Compound  Space group  Case  Theory  Remark  Result
monoclinic HfO2  P21/c  interstitial Mo, with the pure elements as reservoirs  rev-vdW-DF2 with HSE06 band edges  a lower state may be missing; not checked against measurements  formation energy with Fermi level in mid gap 4.38 eV; most stable charge with Fermi level in mid gap 2 e
h-BN  P63/mmc  C on B's site, with the pure elements as reservoirs  HSE06 hybrid DFT  not checked against measurements  formation energy with Fermi level in mid gap 3.72 eV; most stable charge with Fermi level in mid gap 1 e; formation energy with Fermi level at valence band top (charge +1) 0.96 eV; formation energy with Fermi level at valence band top (charge 0) 4.47 eV; formation energy with Fermi level at valence band top (charge -1) 9.86 eV
ordered Hf₀.₅Zr₀.₅O₂  P2₁, monoclinic  substitutional Cr impurity at the Hf site (Cr_Hf), ordered structure, atoms exchanged with the bulk elements  HSE06 hybrid DFT  a hybrid suits this metal reservoir poorly; not checked against measurements  formation energy with Fermi level in mid gap 5.04 eV; most stable charge with Fermi level in mid gap -1 e; formation energy with Fermi level at valence band top (charge +2) 4.85 eV; formation energy with Fermi level at valence band top (charge +1) 5.17 eV; formation energy with Fermi level at valence band top (charge 0) 6.25 eV; formation energy with Fermi level at valence band top (charge -1) 7.91 eV
B-Ta₂O₅  C2/c, monoclinic  substitutional Sn impurity at the Ta site (Sn_Ta), chemical potentials referenced to the elemental phases  HSE06 hybrid DFT  a hybrid suits this metal reservoir poorly; not checked against measurements  formation energy with Fermi level in mid gap 5.53 eV; most stable charge with Fermi level in mid gap -1 e; formation energy with Fermi level at valence band top (charge 0) 6.98 eV; formation energy with Fermi level at valence band top (charge -1) 7.91 eV
diamond cubic Si  Fd-3m  K on Si's site, with the pure elements as reservoirs  r²SCAN with HSE06 band edges  not converged with the cell's size; not checked against measurements  formation energy with Fermi level in mid gap 4.72 eV; most stable charge with Fermi level in mid gap 0.00 e
Al₂MgO₄ spinel  Fd3̄m, cubic  substitutional Cr impurity at the Mg site (Cr_Mg), chemical potentials referenced to the elemental phases  rev-vdW-DF2 with HSE06 band edges  not checked against measurements  formation energy with Fermi level in mid gap 3.62 eV; most stable charge with Fermi level in mid gap 1 e
rutile GeO2  P42/mnm  F on O's site, with the pure elements as reservoirs  HSE06 hybrid DFT  not checked against measurements  formation energy with Fermi level in mid gap -0.92 eV; most stable charge with Fermi level in mid gap 1 e; formation energy with Fermi level at valence band top (charge +1) -2.82 eV
AlSb  -  substitutional Na impurity at the Al site (Na_Al), chemical potentials referenced to the elemental phases  HSE06 hybrid DFT  not checked against measurements  formation energy with Fermi level in mid gap 1.63 eV; most stable charge with Fermi level in mid gap -2 e; formation energy with Fermi level at valence band top (charge 0) 2.32 eV; formation energy with Fermi level at valence band top (charge -1) 2.67 eV; formation energy with Fermi level at valence band top (charge -2) 3.39 eV